Simulation summary

Calculations on β-NaS (space group P6$_{3}$/mmc, #194) (biaxial ε$_{∥}$ = -1.5%, (11-20) plane) with PBE yield a conduction-band effective mass of 0.54 m0.